Calculated properties

* bare monoclinic-phase ZrO2 (-111) substrate, surface Zr atom (bonded to 6 O, and to N of the adsorbate; 1.4 Å below the adsorbate-free surface's top heavy atom; one of 2 alike) beside intact adsorbed N2H4, adsorbed at a surface density of 0.75 × 10¹⁴ per cm²: HSE06 ΔSCF on r2SCAN+rVV10 geometries (remark: its lab check passed, but had no case like this; its calibration, in a metal, may not carry over; less sure for a transition metal in a compound) Zr 3d5/2 core-level binding energy (CLBE, from the surface's pre-adsorption vacuum level, aligned to one measured peak) 186.80 eV